Simulation summary

anti-Ruddlesden-Popper Sr4Sb2O in I4/mmm by GGA-PBE → wavenumber of the lowest-lying optical phonon at the Brillouin zone centre (negative if imaginary) -45.32 cm^-1
BaSrTi2O6 in Amm2, -1.5% uniaxial strain along [010] by rigid-ion Morse (force field) (remark: doubtful) → E_strain 1.367 meV/atom, uniaxial stress σ (positive in tension) -2.338 GPa
InGaO3 in R32, on the lattice of InAlO3 by HSEsol → calculated lowest direct bandgap 3.865 eV; vs measured: unstrained InGaO3 (β-Ga2O3 type, C2/m): band gap = 3.3 eV (approximate)
GaAl2BN4 in Pm by GGA-PBE → wavenumber of the lowest-lying optical phonon at the Brillouin zone centre (negative if imaginary) -148.9 cm^-1, mean clamped-ion dielectric constant 5.180